Computed values

Ziman's formula (on r²SCAN's electron-phonon coupling, with PBEsol's spin-orbit correction) gives Mo4P3Te2 [R3m] (spin-orbit: if heavy) a temperature coefficient of the phonon-limited resistivity at room temperature (r2SCAN, with any spin-orbit correction) of 0.394 % per K.
Ziman's formula (on r²SCAN's electron-phonon coupling, with PBEsol's spin-orbit correction) predicts that Ta2VRe2 [I4/mmm] (spin-orbit: if heavy) has a temperature coefficient of the phonon-limited resistivity at room temperature (r2SCAN, with any spin-orbit correction) of 0.375 % per K.